Within MACE-MPA-0+D3(BJ) (machine-learned potential), ordered Sn0.5Si0.5O2 (I-4, no. 82) is found to have a shear modulus (VRH average) of 15.39 GPa, a modulus of elasticity (Hill average) of 38.23 GPa, a C11 of 57.20 GPa, a C12 of -5.79 GPa, a C13 of 20.43 GPa and a C33 of 38.97 GPa.
AlScP2 (P3m1, no. 156) was studied in PET-OMat-S (machine-learned potential), where its volume equals 24 Å³/atom.
Mg5Hg3S4Se4 (R3m) (+3% biaxial strain in the (0001) plane) was studied in PBE, where its lattice parameter along the a axis equals 4.333 Å, its c-axis length equals 80.69 Å, its theoretical density equals 4.433 g/cm³, its mean NN distance equals 2.573 Å, its shortest Mg–neighbor distance in the first coordination shell equals 2.465 Å and its longest Mg–neighbour distance in the first coordination sphere equals 2.625 Å.
ordered Ba0.5Sr0.5TiO3 (P4mm, no. 99) ((001)-plane biaxial strain: -1.6%) was studied in PBE, where its εzz (z normal to the (001) plane) equals 3.206 %.